single Mo adatom on Cu(100) with 0.25 ML Mg substituted into the top layer
functional: transition-state theory on RPBE with r2SCAN+rVV10's prefactor
remark: not checked against measurements; the adatom is metastable, as it's lower once it enters or rearranges the surface; the added element's arrangement is assumed; the prefactor is assumed, and may be tenfold off
atomic exchange rate per path, adatom with surface atom, at 25 °C: 1.6 s⁻¹
atomic exchange rate per path, adatom with surface atom, at 100 °C: 460 s⁻¹
atomic exchange rate per path, adatom with surface atom, at 250 °C: 300000 s⁻¹
atomic exchange rate per path, adatom with surface atom, at 400 °C: 1.1e+07 s⁻¹